Computed values

| Formula | Case | Theory | Remark | Result |
|---|---|---|---|---|
| first transition state in the aqueous cleavage of the Si-N bond of Si(NH2)3-N(SiH3)2 (a cluster model of silicon nitride) by acid hydrolysis with H3O⁺ | 3 further explicit waters, etchant at 1 mol/L, associative path; at this point: Si-O forms | B3LYP-D4/C-PCM | - | Si-N distance (bond to the leaving group) 1.718 Å; magnitude of the imaginary frequency 49 cm-1; Si-O distance (forming bond) 2.684 Å; angle between the forming bond and the bond to the leaving group 85 degrees |
| the second transition state in the aqueous cleavage of the Si-N bond of Si(NH2)2-NH in the ring Si(NH2)2NH(SiH2NH) (a cluster model of silicon nitride) by water | 3 further explicit waters, in pure water, associative path; at this point: H transfer | B3LYP-D4/C-PCM | - | Si-N distance (bond to the leaving group) 1.956 Å; magnitude of the imaginary frequency 1006 cm-1 |
| first intermediate of aqueous Si-N bond cleavage by H2O, assisted by H3PO4, in SiF3-N(SiH3)2 (silicon nitride cluster model) | 3 further explicit waters, etchant at 1 mol/L, associative path; at this point: adduct | B3LYP-D4/C-PCM | - | Si-N distance (bond to the leaving group) 1.733 Å; Si-O distance (new bond) 1.737 Å; angle between the new bond and the bond to the leaving group 123 degrees |
| second transition state in the aqueous cleavage of the Si-N bond of Si(NHSiH3)2(NH2)-NH2 (a cluster model of silicon nitride) by water (helped by H2PO4⁻) | 3 further explicit waters, etchant at 1 mol/L, associative path; at this point: H transfer | B3LYP-D4/C-PCM | - | Si-N distance (bond to the leaving group) 2.079 Å; magnitude of the imaginary frequency 250 cm-1 |
| product complex of the gas-phase reaction Si(CH3)2(N(CH3)2)2 + SiH(OSiH3)3 → SiH(CH3)2(N(CH3)2) + Si(OSiH3)3(N(CH3)2) | singlet; second reactant: a molecular model of a hydride; surface modeled: silica | ωB97X-D3(BJ) | - | Si-N distance (bond that the reaction breaks) 4.17 Å; Si-N Mayer bond order (bond that the reaction breaks) 0.00; Si-H distance (bond that the reaction breaks) 3.19 Å; Si-H Mayer bond order (bond that the reaction breaks) 0.00; Si-H distance (bond that the reaction forms) 1.49 Å; Si-H Mayer bond order (bond that the reaction forms) 0.93 |
| the transition state of the gas-phase reaction Si(CH3)3(N(CH3)2) + cyclo[OSiH2OSiH2OSiH2] → Si(CH3)3(OSiH2OSiH2OSiH2N(CH3)2) | singlet path; second reactant: a molecular model of a siloxane ring of three Si; surface modeled: silica | ωB97X-D3(BJ) | - | Si-N distance (breaking bond) 2.01 Å; Si-N Mayer bond order (breaking bond) 0.64; Si-O distance (breaking bond) 1.99 Å; Si-O Mayer bond order (breaking bond) 0.51; Si-O distance (forming bond) 1.91 Å; Si-O Mayer bond order (forming bond) 0.58 |
| fourth transition state in the aqueous cleavage of the Si-N bond of Si(NH2)3-N(CH3)SiH3 (a cluster model of SiCN) by water | 3 further explicit waters, in pure water, associative path; at this point: Si-N breaks | B3LYP-D4/C-PCM | - | Si-N distance (bond to the leaving group) 2.381 Å; magnitude of the imaginary frequency 180 cm-1 |
| first transition state (TS1) of aqueous Si–N bond cleavage by H2O, assisted by HF, in the SiF3-NHSiH3 cluster model of silicon nitride | 3 further explicit waters, etchant at 1 mol/L, associative path; at this point: Si-O forms | B3LYP-D4/C-PCM | the vibrations don't confirm a saddle | Si-N distance (bond to the leaving group) 1.664 Å; magnitude of the imaginary frequency 27 cm-1; Si-O distance (forming bond) 3.222 Å; angle between the forming bond and the bond to the leaving group 67 degrees |